rhombohedral YLu5N4 (R-3m, rhombohedral) was studied in DFT (PBEsol), where its lowest optical vibration at Γ equals 28 cm⁻¹, its highest vibration at Γ, without the longitudinal shift equals 549 cm⁻¹ and its frequency of Y in step with its own copies equals 67 cm⁻¹. Within DFT (r2SCAN), monoclinic ordered Sr0.75Ca0.25B2O4 (P2, monoclinic) is found to have a lowest optical vibration at Γ of 54 cm⁻¹. Within r2SCAN+U, monoclinic Nb2TiCoO8 (C2, monoclinic) is found to have a lowest optical vibration at Γ of 79 cm⁻¹. monoclinic GaFe2Bi3O9 (Cc, monoclinic) was studied in r2SCAN+U, where its lowest optical vibration at Γ equals 56 cm⁻¹. NiNb2O6 (Pbcn) was studied in r2SCAN+U, where its lowest optical vibration at Γ equals 77 cm⁻¹. BaCdGeS4 (Fdd2) was studied in r2SCAN+rVV10, where its lowest optical vibration at Γ equals 40 cm⁻¹, its highest vibration at Γ, with the longitudinal shift equals 424 cm⁻¹ and its mean frequency of the polar vibrations equals 139 cm⁻¹. tetragonal MoTaO4 (I41md, tetragonal) was studied in r2SCAN+U, where its lowest optical vibration at Γ equals 103 cm⁻¹.